Ti_3 cluster on monolayer MoTe₂, most stable horizontal arrangement; r²SCAN+rVV10; shortest intracluster Ti–Ti distance 2.64 angstrom; shortest adsorbate–Te(surface) distance 2.58 angstrom; cluster charge by Bader (QTAIM) partitioning 2.09 e; Hirshfeld net spin population N↑ − N↓ of the cluster 0.0 Bohr magnetons; adhesion energy from a single-point free-cluster reference at the supported geometry (positive if bound) 4.60 eV